Computed values

(2×1)-reconstructed Si(100) with each dimer capped by one OH and one H (OH groups all on the same side of the row), reaction O-[C3H9Si]* + MoO2Cl2 → O-MoOCl2(O[C3H9Si])* at a full inhibitor layer of (dimethylamino)trimethylsilane (bound by SiMe3(NMe2) + H* → SiC3H9* + C2H7N; 3.4 per nm²), supercell area 1.18 nm², p_gas = 10 Pa | transition-state theory on rev-vdW-DF2//r2SCAN+rVV10 (remark: not checked against measurements; with estimated vibrations) | Arrhenius parameter Ea for the rate constant from the adsorbed state at 400 °C: 2.35 eV | decadic logarithm of the rate coefficient in s⁻¹ for reaction out of the adsorbed state at 400 °C: -5.8 | log10 of the back-reaction rate constant in s⁻¹ at 400 °C: 1.5 | log₁₀ of the forward reaction rate per surface site (s⁻¹) at 400 °C, back reaction ignored: -17.0
amorphous SiO2 with 4.1×10¹⁴ OH/cm², reaction O-H* + Mo(cht)(CO)3 → O-Mo(CO)3(cht·H)* (Mo(cht)(CO)3 = tricarbonyl(cycloheptatriene)molybdenum) at a full inhibitor layer of trimethoxy(propyl)silane (bound by Si(nPr)(OMe)3 + H* → SiC5H13O2* + CH4O; 2.8 per nm²), supercell area 1.45 nm², p_gas = 10 Pa | transition-state theory on rev-vdW-DF2//r2SCAN+rVV10 (remark: not checked against measurements; from a constrained structure, not a true saddle; one patch of a glass that a learned potential made; the final products' energy is unknown; the slab has a lower form; with estimated vibrations) | log10 of the net rate per site in s⁻¹ at 150 °C, for this reaction in the absence of competing ones: -29.8 | log10 of the net rate per site in s⁻¹ at 250 °C, for this reaction in the absence of competing ones: -24.4 | log10 of the net rate per site in s⁻¹ at 350 °C, for this reaction in the absence of competing ones: -20.7
titanium disilicide (TiSi2) (space group Fddd), unsupported (001) film with a thickness of 1.07 nm, made, a < b < c setting, 5 atomic layers thick, ordered H adlayer on the top surface at 5.1 atoms/nm², T = 300 K, transport along [1-10] | PBEsol on rescaled r2SCAN geometries (remark: not checked against measurements) | ballistic conductance per unit width: 4.43 G₀/nm | ballistic conductance per unit cross-sectional area: 0.323 ×10¹⁵ S/m² | ballistic conductance per unit area relative to bulk: 0.518 | conductivity normalised by its bulk value at the same constant τ: 0.280
Cl at the (11-21)[1-100] symmetric tilt grain boundary in hcp Ru, substituting for Ru on the boundary plane, one solute atom per 0.84 nm² | r2SCAN meta-GGA (remark: this method missed its lab check) | ΔE_seg (bulk Ru substitutional reference, negative = exothermic segregation): -0.90 eV
single Mo atom on free-standing graphene with a divacancy whose rim is decorated with one H on each of its 4 atoms | rev-vdW-DF2 on r2SCAN+rVV10 geometries (remark: the same calculation in r2SCAN+rVV10 missed its lab check; a lower state that displaces an atom of the sheet isn't counted) | binding energy at the global-minimum site with respect to the free atom, positive if bound: 2.42 eV | most favourable site energy, adatom on the perfect sheet taken as zero: -2.07 eV
a stack of monoclinic HfO2(010) between TiN(001) electrodes, interface 1 | LAK (remark: one small model of the interface; the same calculation in HSE06 failed its lab check) | ΦBn = EC(oxide) − EF(metal): 0.82 eV
amorphous In-Ga-Zn oxide (In:Ga:Zn = 4:1:1), O atom (bonded to 3 In and 1 Zn; 2.64 Å from the defect) at interstitial H (charge -1; as H on metal; nearest metals Zn at 1.7 Å, In at 2.3 Å, In at 2.4 Å, In at 2.5 Å and In at 3.0 Å) | r2SCAN meta-GGA (remark: such values missed their lab check; a learned potential made the glass; usually not the lowest form at this charge; includes a lasting rearrangement of the glass) | ¹⁷O QCC (C_Q): 3.43 MHz | electric field gradient asymmetry parameter: 0.25
Ga vacancy with added 3 H near the interface of amorphous SiO2 on amorphous InGaZnO4 (model 2), 2.4 Å into the a-InGaZnO4 from interface 1 | HSE06 hybrid DFT (remark: one site in one model; includes a wider rearrangement of the stack; an unsure charge correction; not checked against measurements) | −ΔE for the capture of 3 free H atoms, EF at the VBM of a-InGaZnO4: 15.34 eV